Simulation summary

W on Ga's site near the interface of amorphous Al2O3 on amorphous InGa3Zn2O8, 6.3 Å into the amorphous InGa3Zn2O8 from interface 1 by DFT (r2SCAN) (remark: one site in one model; one charge is only metastable; the glass itself may hold the carrier; the same calculation in HSE06 missed its lab check) -> (+2/+1) charge transition level above the a-InGa3Zn2O8 VBM 2.37 eV
O vacancy near the amorphous HfO2/amorphous InGa3Zn2O8 interface, 2.0 Å into the amorphous HfO2 from interface 2, at a site bonded to 3 Hf by HISS (remark: one site in one model; one charge is only metastable; a charge may be bound only by the small cell; the same calculation in HSE06 missed its lab check) -> (+1/0) charge transition level above the a-InGa3Zn2O8 VBM 4.50 eV